r2SCAN gives Mg2WRe2O12 in P2_1/c, No. 14 an enthalpy of formation of -2.2 eV atom⁻¹.
PBE gives Li2RuN in P6/mmm, No. 191 an enthalpy of formation of -0.1 eV atom⁻¹.
r2SCAN+rVV10 gives Ac2Al2I in R-3m, No. 166 an enthalpy of formation of -0.9 eV atom⁻¹.
r2SCAN+rVV10 predicts that Eu2SnF6 in P-3m1, No. 164 has an enthalpy of formation of -3.5 eV atom⁻¹.
r2SCAN gives Th3Co2IrBe3 in P-62m an enthalpy of formation of -0.3 eV atom⁻¹.
r2SCAN+rVV10 predicts that KP8 in P-1 has an enthalpy of formation of -0.2 eV atom⁻¹.
r2SCAN gives Ga3AlSn4O4(BO3)4 in P-1 an enthalpy of formation of -2.2 eV atom⁻¹.
r2SCAN gives LaGeTaO6 in P312, No. 149 an enthalpy of formation of -2.9 eV atom⁻¹.